DFT results

formula, space group, theory, incompressibility [GPa]
Tb3Dy2Se6, "C2/m, #12", r2SCAN+rVV10, 71
SrPd2Ga5, "Immm, #71", r2SCAN, 79